DFT results

Sr$_{2}$ZrNbO$_{6}$ (space group I4/m) | PBE (remark: doubtful: it includes the strain energy of another functional's geometry) | E$_{f}$: -3.06 eV per atom
NaMn2InTe4 (space group I-42m) | PBE | E$_{f}$: -0.34 eV per atom
Ag3CuNi2Sn2 (space group Pm) | LDA (remark: doubtful: it includes the strain energy of another functional's geometry) | E$_{f}$: 0.00 eV per atom
Mo$_{4}$S$_{3}$Se$_{4}$Te (space group P3m1) | MACE-MPA-0 (machine-learned potential) (remark: doubtful: it includes the strain energy of another functional's geometry) | E$_{f}$: -0.66 eV per atom
Sn$_{3}$GeSi$_{2}$ (space group P3m1) | PBEsol | E$_{f}$: 0.10 eV per atom
Hf$_{5}$Nb$_{3}$C$_{8}$ (space group P4mm) | PW91 (remark: doubtful: it includes the strain energy of another functional's geometry) | E$_{f}$: -0.87 eV per atom
MoReS$_{2}$Te$_{2}$ (space group P$\bar{6}$m2) | r²SCAN+D3(BJ) | E$_{f}$: -0.31 eV per atom
WMoSe$_{4}$ (space group P$\bar{3}$m1) | PBEsol (remark: doubtful: it includes the strain energy of another functional's geometry) | E$_{f}$: -0.66 eV per atom
NbPtNi$_{2}$Si$_{4}$ (space group Pm) | PET-OMat-S (machine-learned potential) | E$_{f}$: -0.38 eV per atom
TiNbCSi (space group R3m) | PBE | E$_{f}$: -0.61 eV per atom
Fe$_{2}$SSe (space group P4mm) | PBE+D2 (remark: doubtful) | E$_{f}$: -0.34 eV per atom
AgTlSe$_{2}$ (space group P3m1) | MACE-MPA-0 (machine-learned potential) | E$_{f}$: -0.17 eV per atom
CdZnS$_{2}$ (space group P$\bar{4}$m2) | PBE | E$_{f}$: -0.70 eV per atom
TlBiI4 (space group Cmmm) | PBEsol | E$_{f}$: -0.64 eV per atom
Ag$_{2}$ZnSiSe$_{4}$ (space group C2), C2 configuration | PBE | E$_{f}$: -0.31 eV per atom
Sr2AlBiO6 (space group P4/mmm) | MACE-MPA-0 (machine-learned potential) | E$_{f}$: -2.32 eV per atom